r²SCAN+rVV10 run on atomic N adsorbed on α-cristobalite SiO2(101) with 4.9 F per nm², coverage 0.61 per nm², reacted: NO (with O from the surface, on Si) (remark: not checked against measurements; other products may be lower) finished: ΔE_ads, reactive, from the gas phase (exothermic < 0) = -0.65 eV
RPBE//rev-vdW-DF2 run on NiO(tmeda) adsorbed on Ni(111), tmeda: tetramethylethylenediamine (remark: the same calculation in rev-vdW-DF2 missed its lab check) finished: reaction energy of formation from solid nickel and the gases CH4, NH3, H2O and H2 = 7.61 eV